At the PBEsol level, an ordered alloy with Sn on 1 of 32 Si sites in Si (Fd-3m) (neutral Si31Sn cell of symmetry I-43m, in shear on (111) along [11-2], other stresses relaxed) shows a true (Cauchy) shear stress when sheared by 1.4% of 0.71 GPa, a true (Cauchy) shear stress when sheared by 3.5% of 1.71 GPa, a true (Cauchy) shear stress when sheared by 7% of 3.15 GPa, a true (Cauchy) shear stress when sheared by 10.5% of 4.27 GPa, a true (Cauchy) shear stress when sheared by 14% of 5.11 GPa and a true (Cauchy) shear stress when sheared by 17.5% of 5.62 GPa.
According to RPBE, an ordered alloy formed by replacing 1 out of every 6 Al atoms with B in aluminum nitride (P6_3mc, #186) (wurtzite structure, neutral Al5BN6 cell of symmetry P31m, in shear on (10-10) along [-12-10], other stresses relaxed) has a true (Cauchy) shear stress when sheared by 21% of 18.9 GPa.